r2SCAN+rVV10 run on FrLiCdTe2 (I-4m2, no. 119) finished: electric field gradient (EFG) V_zz at cadmium nuclei = 1.63 ×10²¹ V/m², Cd-site field-gradient asymmetry parameter = 0.00, electric field gradient (EFG) V_zz at tellurium nuclei = -21.3 ×10²¹ V/m², Te-site field-gradient asymmetry parameter = 0.85
r²SCAN run on Sc3RuRh2Ga3 (P-62m) finished: reflectance at a wavelength of 450 nm = 48 %, reflectance at a wavelength of 550 nm = 45 %, reflectance at a wavelength of 633 nm = 44 %, reflectance at a wavelength of 650 nm = 44 %
r2SCAN+rVV10 run on C6H16Br6N4O4Re (P-1, no. 2) finished: conduction-band effective mass = 6.00 m_e
HSE run on K2Na2TeS (P4mm) finished: calculated minimum direct band gap = 2.85 eV, calculated E_g (with SOC) = 2.61 eV, calculated direct band gap with SOC = 2.61 eV
r²SCAN run on MnNi4Au (F-43m, no. 216) finished: unscreened Drude plasma energy = 4.82 eV, plasmonic figure of merit −ε′/ε″ at 633 nm = 0.41, solar absorptance of an opaque sample = 35 %, T_vis of a 10 nm film = 25 %, ⟨ε_2^inter⟩ (800–2500 nm) = 36
r²SCAN run on Ti2FeRh2CuAl2 (P-4m2, no. 115) finished: avg. Bader vol. (Ti) = 9.3 Å3, avg. Bader vol. (Fe) = 15.2 Å3, avg. Bader vol. (Rh) = 22.6 Å3, avg. Bader vol. (Cu) = 15.2 Å3, avg. Bader vol. (Al) = 7.1 Å3
r²SCAN run on LaYMn2Si4 (Pm) finished: avg. Bader vol. (La) = 21.6 Å3, avg. Bader vol. (Y) = 16.1 Å3, avg. Bader vol. (Mn) = 13.9 Å3, avg. Bader vol. (Si) = 20.6 Å3
r2SCAN+U+rVV10 run on Rb3Cu2HgCl9 (P-3m1) finished: atomic volume = 24 Å3/atom
r2SCAN+U run on Ba2Cu2FeF11 (P32) finished: E above hull = 1 meV/atom, density ρ = 4.95 g/cc
r²SCAN run on FePd9Te2 (P4/mmm) finished: atomic volume = 16 Å3/atom
r²SCAN run on YIr2O6 (P-31m, no. 162) finished: avg. Bader vol. (Y) = 12.9 Å3, avg. Bader vol. (Ir) = 11.8 Å3, avg. Bader vol. (O) = 12.6 Å3
r2SCAN+rVV10 run on TlGdS2 (P63/mmc, no. 194) finished: calculated E_gap = 1.7 eV